Computed values

A C–K defect pair (C_O–K_i) in low quartz (SiO2) (M_tot = 0 μ_B at q = +3, M_tot = 1 μ_B at q = +2) was studied in HSE06 hybrid DFT (remark: it has rearranged away from the named sites; the same atoms are lower as another defect; the pair isn't bound at some charges; an unsure charge correction), where its configuration coordinate displacement ΔQ for the +3/+2 transition equals 8.48 amu^½ Å and its ΔR_max between charge states +3 and +2 equals 0.72 angstrom. the loss of one H atom from adsorbed CHNHC to the Co/Si-terminated CoSi2(110) surface, leaving CHNC* and H* was studied in RPBE//rev-vdW-DF2 (remark: not checked against measurements), where its reaction energy E_rxn, non-interacting separate adsorbates equals 0.30 eV. Within DFT (PBEsol), Pca2₁ Hf0.5Zr0.5O2 with an uncompensated oxygen-vacancy concentration of 1.56% of the O sublattice (epitaxially strained to the (111) plane of the polar phase at -2% biaxial strain, in its own lowest-energy orientation, single Hf16Zr16O63 SQS) (remark: not checked against measurements) is found to have a short lattice constant of the pseudocubic cell of 5.007 angstrom, an intermediate pseudocubic lattice constant of 5.013 angstrom and a longest edge of the pseudocubic cell of 5.194 angstrom. A Sr–H defect pair (Sr_Hf–H_i) in ordered Hf0.5Zr0.5O2 [Pc] (polar orthorhombic phase, Hf and Zr in alternate (001) planes, charge -3, atom: Sr with 7 O at 2.34 to 2.51 Å and 1 H at 2.40 Å, part of the defect) was studied in HSE06 ΔSCF on r2SCAN geometries (remark: such values missed their lab check, which had only other elements), where its Sr 3d core-level shift with respect to Sr_Hf in the -2 charge state equals 0.11 eV.